a regular Si-Si bond with added H and F near the interface of SiO2 on Si0.75Ge0.25(001) strained to Si, 1.6 Å into the Si0.75Ge0.25 from interface 1
functional: r2SCAN
remark: one site in one model; shallow levels aren't counted; its depth differs with its charge
stable charge across the gap of Si0.75Ge0.25: 0.00 e